Computed values

Formula	Space group	Method	Result
Y3Ga5SnO14	#150	r2SCAN meta-GGA	average electronic dielectric constant 3.73
baddeleyite-type tantalum oxide nitride	-	r2SCAN meta-GGA	average electronic dielectric constant 7.90; ⟨ε_static⟩ 24.7; average polar phonon energy 86 meV; average phonon energy ⟨ħω⟩ 52 meV
Bi2WO6 (bismuth tungsten oxide)	#12	r2SCAN meta-GGA	average electronic dielectric constant 6.12
ZrMo2O8	C2/m	r2SCAN meta-GGA	average electronic dielectric constant 4.20; ⟨ε_static⟩ 16.5; average polar phonon energy 70 meV; average phonon energy ⟨ħω⟩ 48 meV